Calculated properties

Task: estimate the PET-OMat-S (machine-learned potential) result for Sc4Pd2AuGa (R-3m).
Answer: bulk modulus K 97 GPa

Task: estimate the optB86b-vdW result for the (101) facet of α-cristobalite germanium(IV) oxide (P4$_1$2$_1$2, no. 92) (4.1 Å film).
Answer: electron affinity (EA) 4.76 eV

Task: estimate the PBEsol result for BaSr$_2$Ca$_4$ intermetallic (P3m1, no. 156).
Answer: average DOS within approximately ±0.4 eV of the Fermi level 1.423 states/eV per atom

Task: estimate the LDA result for RuPtNi$_2$ intermetallic (P4/mmm, no. 123) (remark: doubtful: it includes the strain energy of another functional's geometry).
Answer: formation enthalpy 0.03 eV/atom